Crystal, Space group, Case, Method, Remark, Result, expt.
ScZnAlO4, R3m, "neutral V_{O} (next to 1 Al and 3 Sc), under -3% of biaxial strain in the (0001) plane (on the ordered crystal's own axes), 28-atom cell", DFT-PBEsol, -, average nearest-neighbor outward relaxation at the defect site -0.010 Å; largest displacement magnitude among host-lattice atoms 0.051 Å, -
ordered Ta0.5Nb0.5N (110), Cmc2_1, 12.3 Å film, DFT-PBEsol, -, computed energy band gap 0.00 eV, -
A15 Nb3Ga, -, -, DFT-r2SCAN, -, a-axis lattice constant 5.164 Å; ρ_calc 8.405 g/cm^3; average nearest-neighbor distance 2.658 Å; mean Ga–neighbor distance (12 nearest neighbors) 2.887 Å, a = 5.165 Å (A15)
ordered In0.375Ga0.125Al0.5P0.75As0.25, Pm, -, PBE+D3, doubtful: it includes the strain energy of another functional's geometry, energy relative to the composition-weighted average of Ga2Al2P3As and In2Al2P3As in their Pm forms 9.070 meV per atom, -